Calculated properties

InGaZnO4 in a low-density amorphous state at 4.75 g/cm³, Ga atom (neighbours O at 1.84, 1.85, 1.85 and 1.91 Å; nearest metal Ga at 3.06 Å; 4.77 Å from the defect) at an O vacancy (charge +1; the missing O was bonded to 1 In and 1 Ga; nearest metals Ga at 1.9 Å, In at 1.9 Å, In at 3.2 Å, Zn at 3.5 Å and Zn at 3.9 Å)
functional: HSE06 on r2SCAN geometries
remark: a learned potential made the glass; this form is never the stable one in HSE06
net s spin on the atom (in its PAW sphere): 0.001 electrons
net p spin on the atom (in its PAW sphere): 0.002 electrons
net d spin on the atom (in its PAW sphere): 0.001 electrons

alpha-quartz silicon(IV) oxide, Sb incorporated on the Si sublattice, charge 0, spin 1/2, about C1 symmetry, nucleus: O with 1 Si at 1.63 Å and 1 Sb at 1.99 Å, 1.99 Å from the atom with the most spin
functional: DFT-HSE06
principal ¹⁷O hyperfine value (smallest in size): -48.4 MHz
principal ¹⁷O hyperfine value (middle in size): -48.7 MHz
principal ¹⁷O hyperfine value (largest in size): -178 MHz
core-polarization part of the isotropic ¹⁷O hyperfine coupling: 35.4 MHz

diamond cubic elemental silicon [Fd-3m, no. 227], Va_Si-mediated Al_Si diffusion, path: the lowest for long-range travel, charge 0
functional: DFT-PBEsol
remark: the same calculation in r2SCAN missed its lab check
lowest principal value of the saddle's elastic dipole less the ground state's orientation average (positive if it expands the crystal): -5.4 eV
middle principal value of the saddle's elastic dipole less the ground state's orientation average (positive if it expands the crystal): 1.5 eV
highest principal value of the saddle's elastic dipole less the ground state's orientation average (positive if it expands the crystal): 8.3 eV

CH3OH(ads) → CH3O(ads) + H(ads) on Ru(0001) at a PhEt precoverage of 1.3 nm⁻², 1.59 nm² cell, PhEt: ethylbenzene
functional: harmonic transition-state theory on rev-vdW-DF2
remark: this method missed its lab check on clean surfaces' barriers
log10 of the forward rate constant in s⁻¹ (200 °C): 9.1
log10 of the forward rate constant in s⁻¹ (300 °C): 9.7
log10 of the forward rate constant in s⁻¹ (400 °C): 10.2
log10 of the backward rate constant in s⁻¹ (300 °C, per site at unit coverages): 3.7

HfAg [P4/nmm]
functional: r2SCAN + Boltzmann transport with electron-phonon scattering
remark: this method missed its lab check on Hall coefficients for a constant mean free path
ordinary weak-field Hall coefficient at 295 K (negative if electron-like) (field along a): 1.11 ×10⁻¹⁰ m³/C
ordinary weak-field Hall coefficient at 295 K (negative if electron-like) (field along c): 0.697 ×10⁻¹⁰ m³/C
ordinary weak-field Hall coefficient at 295 K (negative if electron-like) (averaged over directions): 0.971 ×10⁻¹⁰ m³/C
phonon-limited Hall mobility at 295 K (from the means over directions): 5.8 cm²/(V s)

loss of one Br atom from adsorbed Al(CH3)2Br to the Mo(110) surface, leaving Al(CH3)2* and Br*
functional: RPBE//rev-vdW-DF2
remark: an earlier saddle may be higher; a reactant or product has no intact minimum
energy of the transition state relative to the gas-phase reactant: -1.24 eV

amorphous HfO2 film surface with an areal OH density of 6.7/nm², 2,2,6,6-tetramethyl-3,5-heptanedione (enol) adsorbed, cell footprint 2.39 nm²
functional: ωB97M-V//r2SCAN+rVV10
remark: not checked against measurements; one patch of a glass that a learned potential made
molecular adsorption energy (negative if bound): -1.76 eV

non-crystalline In–Ga–Zn oxide with [In]:[Ga]:[Zn] = 4:1:1, O atom (of a hydroxyl; neighbours Zn at 2.08 Å (which has 4 O), In at 2.17 Å (5 O), In at 2.31 Å (5 O); H at 1.009 Å; 1.01 Å from the defect) at interstitial H (charge +1; as a hydroxyl; nearest metals Zn at 2.4 Å, In at 2.5 Å, In at 2.6 Å, In at 2.7 Å and In at 2.7 Å)
functional: DFT-r2SCAN
remark: such values missed their lab check; a learned potential made the glass
quadrupole coupling C_Q of ¹⁷O: -3.45 MHz
field-gradient asymmetry η: 0.75

the reaction cyclo[CCH2CH2CCHCH2CH2CH]* → cyclo[CCCH2CH2CCHCH2CH2]* + H* on Ir(211)
functional: harmonic transition-state theory on rev-vdW-DF2
remark: this method missed its lab check on barriers
log10 of the forward rate constant in s⁻¹ (200 °C): 13.0
log10 of the forward rate constant in s⁻¹ (300 °C): 13.1
log10 of the forward rate constant in s⁻¹ (400 °C): 13.1
log10 of the backward rate constant in s⁻¹ (300 °C, per site at unit coverages): 4.4

pristine copper (111) substrate, surface Cu atom (bonded to 9 Cu, and to Cl and Hf of the adsorbate; 0.1 Å above the adsorbate-free surface's top heavy atom; one of 3 alike) beside intact adsorbed HfCl4, adsorbed at a surface density of 1.14 × 10¹⁴ per cm²
functional: r2SCAN ΔSCF on r2SCAN+rVV10 geometries
remark: its lab check passed, but had no case like this
core-level Cu 2p3/2 binding energy (from the Fermi level, calibrated to one measured line): 932.63 eV
core-level Cu 2p3/2 binding-energy shift (relative to the substrate's own line): -0.18 eV
initial-state part of the Cu 2p3/2 shift (relative to the substrate's own line): -0.23 eV
final-state (screening) part of the Cu 2p3/2 shift (relative to the substrate's own line): 0.05 eV

gas-phase reaction GeMe3(NHiPr) → GeMe3(NH2) + propene
functional: transition-state theory on ωB97M(2)//PBE0-D3(BJ)
remark: not checked against measurements
log10 of the high-pressure rate constant in s⁻¹ (200 °C): -17.0
log10 of the high-pressure rate constant in s⁻¹ (300 °C): -11.7
log10 of the high-pressure rate constant in s⁻¹ (400 °C): -8.0

Br atom elimination from PdBr2 upon gas-phase electron capture to leave the PdBr⁻ anion
functional: B2GP-PLYP-D3(BJ)//ωB97X-D3(BJ)
remark: not checked against measurements
thermochemical threshold energy at 0 K: -0.29 eV